Computed values

MgNiO3 (magnesium nickel oxide) in Pnma, No. 62, (001) face, film thickness 9.7 Å | LDA | average DOS within approximately ±0.2 eV of the Fermi level: 0.406 states/eV per atom
Ge1 S4 Sc5 in I4/m, No. 87, (001) face, film thickness 10.4 Å | r2SCAN+D3(BJ)-ATM | average DOS within approximately ±0.2 eV of the Fermi level: 0.379 states/eV per atom
Mo-Ni compound Mo2Ni in I4/mcm, No. 140, (101) face, film thickness 5.5 Å | r2SCAN | average DOS within approximately ±0.2 eV of the Fermi level: 1.004 states/eV per atom
β-MoGe2 in I4/mmm, No. 139, (100) face, film thickness 9.9 Å | r2SCAN | average DOS within approximately ±0.2 eV of the Fermi level: 0.566 states/eV per atom
ZrCoSi (zirconium cobalt silicide) in Pnma, No. 62, (001) face, film thickness 10.6 Å | r2SCAN | average DOS within approximately ±0.2 eV of the Fermi level: 0.812 states/eV per atom
Y2Ni3B6 (yttrium nickel boride) in Cmmm, No. 65, (010) face, film thickness 4.3 Å | LDA | average DOS within approximately ±0.2 eV of the Fermi level: 0.666 states/eV per atom
Sc4AsTe3 in I4/mmm, (100) surface, 11.4 Å film | HSE06 | average DOS within approximately ±0.2 eV of the Fermi level: 0.551 states/eV per atom
Fe5Pt5Pd2 in C2/m, (100) surface, 18.1 Å film | PBEsol | average DOS within approximately ±0.2 eV of the Fermi level: 0.873 states/eV per atom | spin polarization near the Fermi level: -42.72 % | highest spin moment of any atom: 3.128 μB
C1 Hf1 N1 Ti1 in P4/mmm, No. 123, (110) face, film thickness 4.4 Å | PBEsol | average DOS within approximately ±0.2 eV of the Fermi level: 0.325 states/eV per atom
Ti5Mo3 in P4/mmm | vdW-DF3-opt2 | average DOS within approximately ±0.2 eV of the Fermi level: 1.592 states/eV per atom
ZrNbN (zirconium niobium nitride) in P4/nmm, No. 129 | optB86b-vdW | average DOS within approximately ±0.2 eV of the Fermi level: 0.482 states/eV per atom
MgAu3Zn4 in C2/m, (010) surface, 5.5 Å film | r2SCAN | average DOS within approximately ±0.2 eV of the Fermi level: 0.349 states/eV per atom
Ba-Pd-Ni-Ga compound BaPdNiGa in R3m, No. 160, (11-20) face, film thickness 6.4 Å | PBEsol | average DOS within approximately ±0.2 eV of the Fermi level: 0.540 states/eV per atom
Zr2TiSi2 in P4/mbm, (100) surface, 10.2 Å film | r2SCAN | average DOS within approximately ±0.2 eV of the Fermi level: 0.997 states/eV per atom
BaGa2Ge2 (barium gallium germanide) in I4/mmm, No. 139 | HSE12s | average DOS within approximately ±0.2 eV of the Fermi level: 0.297 states/eV per atom
Mn-Co-Al compound MnCo4Al5 in P4/mmm, No. 123, (101) face, film thickness 11.1 Å | PBEsol | average DOS within approximately ±0.2 eV of the Fermi level: 0.658 states/eV per atom | spin polarization near the Fermi level: -23.79 % | highest spin moment of any atom: 2.804 μB
HfFeGe (hafnium iron germanide) in P4/nmm, No. 129, (001) face, film thickness 18.7 Å | LDA | average DOS within approximately ±0.2 eV of the Fermi level: 0.427 states/eV per atom
VMnCoSi in F-43m, (110) surface, 4.0 Å film | vdW-DF (remark: doubtful) | average DOS within approximately ±0.2 eV of the Fermi level: 0.838 states/eV per atom | spin polarization near the Fermi level: -33.39 % | highest spin moment of any atom: 1.389 μB
In1 Sb2 Se1 in R3m, No. 160, two-dimensional (2D) nanosheet, 1 layer thick | r2SCAN | average DOS within approximately ±0.2 eV of the Fermi level: 0.573 states/eV per atom
Ba3In2Ge2 in Immm, (100) surface, 4.5 Å film | r2SCAN (remark: doubtful) | average DOS within approximately ±0.2 eV of the Fermi level: 0.915 states/eV per atom
Ru-Ir-Ni-Al compound Ru3Ir2NiAl2 in P4/mmm, No. 123, (110) face, film thickness 7.7 Å | PBEsol | average DOS within approximately ±0.2 eV of the Fermi level: 1.035 states/eV per atom
V-Pt-Ni compound V2PtNi8 in C2/m, No. 12, (100) face, film thickness 12.4 Å | PBEsol | average DOS within approximately ±0.2 eV of the Fermi level: 1.184 states/eV per atom
Pt-Au-Cu-In compound PtAuCuIn in I-4m2, No. 119, (100) face, film thickness 4.0 Å | r2SCAN+SOC (remark: doubtful) | average DOS within approximately ±0.2 eV of the Fermi level: 0.363 states/eV per atom
NbNiSi (niobium nickel silicide) in P4/nmm, No. 129, (100) face, film thickness 8.8 Å | PBEsol | average DOS within approximately ±0.2 eV of the Fermi level: 0.949 states/eV per atom
Ni8Al in I4/mmm, (001) surface, 3.5 Å film | LDA | average DOS within approximately ±0.2 eV of the Fermi level: 1.826 states/eV per atom | spin polarization near the Fermi level: -65.64 % | highest spin moment of any atom: 0.500 μB
Fe-Co compound Fe7Co2 in P-3m1, No. 164, (10-10) face, film thickness 3.4 Å | PBEsol (remark: doubtful) | average DOS within approximately ±0.2 eV of the Fermi level: 0.931 states/eV per atom | spin polarization near the Fermi level: -54.23 %
Ti-Ru-Pd compound Ti5Ru4Pd in P4/mmm, No. 123, (101) face, film thickness 9.0 Å | rev-vdW-DF2 | average DOS within approximately ±0.2 eV of the Fermi level: 0.875 states/eV per atom
ScGeTe4 in Cmc21, sheet, 2 layers | r2SCAN+rVV10 | average DOS within approximately ±0.2 eV of the Fermi level: 0.352 states/eV per atom
Sr2Au2Sb (strontium gold antimonide) in Immm, No. 71, (100) face, film thickness 11.4 Å | HSE06 | average DOS within approximately ±0.2 eV of the Fermi level: 0.254 states/eV per atom
Ca-Y-Rh compound CaYRh2 in P4/mmm, No. 123 | LDA | average DOS within approximately ±0.2 eV of the Fermi level: 0.383 states/eV per atom | Fermi velocity averaged over the Fermi surface: 7.433 10⁵ m/s
Y5SnSe4 (yttrium tin selenide) in I4/m, No. 87, (100) face, film thickness 9.2 Å | r2SCAN (remark: doubtful) | average DOS within approximately ±0.2 eV of the Fermi level: 0.363 states/eV per atom
Mg5ZnGa4 in P4/mmm, (110) surface, 4.7 Å film | PBEsol | average DOS within approximately ±0.2 eV of the Fermi level: 0.373 states/eV per atom